Calculated properties

crystal & system & functional & elastic strain energy [meV/atom] & avg. in-plane stress (+ = tension) [GPa] \\
\hline
γ-MoC & +1.5% biaxial strain in the (0001) plane & PET-OMAD-S (machine-learned potential) & 8.896 & 9.174 \\